Simulation summary

- AgYTe2 in R-3m, no. 166: an optimally tuned hybrid (PBE-based, with a spin-orbit correction) calculated direct–fundamental bandgap difference (optimally tuned hybrid functional) 0.93 eV
- CaSrSi2N4 in P2_1, no. 4: an optimally tuned hybrid (PBE-based, with a spin-orbit correction) calculated direct–fundamental bandgap difference (optimally tuned hybrid functional) 0.25 eV
- calcite-type aluminium orthoborate: an optimally tuned hybrid (PBE-based) calculated direct–fundamental bandgap difference (optimally tuned hybrid functional) 0.12 eV, optimally tuned short-range exact-exchange fraction 35.2 %, spatial spread of the Wannier orbital on which the hybrid functional is tuned 0.80 Å²
- thallium metaniobate (TlNbO3) in Ima2, no. 46: an optimally tuned hybrid (PBE-based, with a spin-orbit correction) calculated direct–fundamental bandgap difference (optimally tuned hybrid functional) 0.81 eV
- BiO2 in C2/c: an optimally tuned hybrid (PBE-based, with a spin-orbit correction) calculated direct–fundamental bandgap difference (optimally tuned hybrid functional) 0.08 eV
- ThSrBaO4 in Cmc2_1, no. 36: an optimally tuned hybrid (PBE-based, with a spin-orbit correction) calculated direct–fundamental bandgap difference (optimally tuned hybrid functional) 0.09 eV
- Sc2O6S in I222, no. 23: an optimally tuned hybrid (PBE-based) calculated direct–fundamental bandgap difference (optimally tuned hybrid functional) 0.44 eV, optimally tuned short-range exact-exchange fraction 34.4 %, spatial spread of the Wannier orbital on which the hybrid functional is tuned 1.50 Å²
- paraelectric antimony sulfide iodide in Pnma, no. 62: an optimally tuned hybrid (PBE-based, with a spin-orbit correction) calculated direct–fundamental bandgap difference (optimally tuned hybrid functional) 0.16 eV
- HfLuSbO6 in P2/c, no. 13: an optimally tuned hybrid (PBE-based, with a spin-orbit correction) calculated direct–fundamental bandgap difference (optimally tuned hybrid functional) 0.00 eV
- SrLi6ON2 in R3m, no. 160: an optimally tuned hybrid (PBE-based, with a spin-orbit correction) calculated direct–fundamental bandgap difference (optimally tuned hybrid functional) 0.66 eV
- ZnK2S2 in Ibam, no. 72: an optimally tuned hybrid (PBE-based, with a spin-orbit correction) calculated direct–fundamental bandgap difference (optimally tuned hybrid functional) 0.00 eV
- ZnMgCaAs2 in P3m1, no. 156: an optimally tuned hybrid (PBE-based, with a spin-orbit correction) calculated direct–fundamental bandgap difference (optimally tuned hybrid functional) 0.00 eV
- NbAu3Te4 in P-43m, no. 215: an optimally tuned hybrid (PBE-based, with a spin-orbit correction) calculated direct–fundamental bandgap difference (optimally tuned hybrid functional) 0.27 eV
- lithium beryllium phosphate (LiBePO4) in I-4, no. 82: an optimally tuned hybrid (PBE-based) calculated direct–fundamental bandgap difference (optimally tuned hybrid functional) 0.54 eV, optimally tuned short-range exact-exchange fraction 37.5 %, spatial spread of the Wannier orbital on which the hybrid functional is tuned 1.67 Å²
- Tl3CsF4 in R3m, no. 160: an optimally tuned hybrid (PBE-based, with a spin-orbit correction) calculated direct–fundamental bandgap difference (optimally tuned hybrid functional) 0.00 eV
- Cs3(N3)Te in Cm: an optimally tuned hybrid (PBE-based, with a spin-orbit correction) calculated direct–fundamental bandgap difference (optimally tuned hybrid functional) 0.21 eV